Computed values

| Compound | Space group | System | Functional | Volume [A^3/atom] |
|---|---|---|---|---|
| Y2ScInN4 | R3m | -3% equibiaxial strain in (0001) | GGA-PBEsol | 13 |